Simulation summary

We ran DFT (PBEsol) on MnFePtNi₉ (Amm2) (+1.5% uniaxial strain parallel to [100]) and found that its longest Ni–neighbour distance in the first coordination sphere is 2.579 Å.
We ran HSE03 on TiSnS4 (I-4) (+1.5% uniaxial strain along [001]) and found that its computed Eg (direct) is 1.942 eV.
When Li4AgBr5 (I4/mmm) (at 0.5 GPa) is calculated with DFT (PBE), the volume per atom is 22 Å^3/atom.
We ran PET-MAD-S 1.6 (machine-learned potential) on TiSiC₂ (P3m1) (-0.5% uniaxial strain parallel to [0001]) (remark: without LO-TO splitting) and found that its highest optical phonon frequency at Γ is 789 cm⁻¹.
We ran PBE+D3(BJ) on InTe (P-6m2) and found that its GH is 13.50 GPa, its Young's modulus (Voigt–Reuss–Hill average) is 34.00 GPa, its single-crystal elastic constant C11 is 50.37 GPa, its single-crystal elastic constant C12 is 17.96 GPa and its single-crystal elastic constant C13 is 12.10 GPa.
When BaGaGeH (P3m1) (ε_biax = +3% in the (112̄0) plane) is calculated with DFT (r2SCAN), the volume per atom is 22 Å^3/atom.
When Ga₃AlP₄ (Amm2) (under 6 GPa) is calculated with PBE+D3, the reciprocal of the direction-averaged inverse hole effective mass is 0.252 mₑ.
We ran DFT (PBE) on Ge4S3Se5 (C2) (+2% biaxial strain in the (001) plane) (remark: doubtful) and found that its me* is 0.41 mₑ.